AuC2N3 (Cmcm, no. 63) was studied in DFT (LDA), where its mean atomic volume equals 12.4 Å³/atom.

SrPtO3 (P6322, no. 182) was studied in DFT-HSE06, where its mean atomic volume equals 15.4 Å³/atom.

MoNbCo2Si4 (P-4m2, no. 115) was studied in SevenNet-0 (machine-learned potential), where its mean atomic volume equals 13.1 Å³/atom.

Within DFT-PBEsol, AlMo5W3 (Imm2, no. 44) is found to have a mean atomic volume of 15.3 Å³/atom.